Simulation summary

formula, symmetry, functional, E_form [eV/atom]
TiAsTe, Immm, revTPSS, -0.79
Sn2AgTe3, Immm, r²SCAN, -0.20